palladium thiophosphate (Pd₃P₂S₈) (P3̄m1), 2D form, 2-layer-thick film by LDA -> CBM depth below vacuum 4.54 eV
TaNbRu₂ (P4/mmm) by r2SCAN -> ΔEf -0.33 eV atom⁻¹
Pd (Fm-3m), (110) surface, 7.0 Å film by PBE -> work function φ 4.77 eV [experiment: work function 5.2 eV (single crystal, (110) face, photoemission)]
CaTiSiO5 (C2/c), neutral Ca vacancy, 32-atom cell, from the pure elements by PBE (remark: doubtful: it includes the strain energy of another functional's geometry) -> formation energy E_f 9.65 eV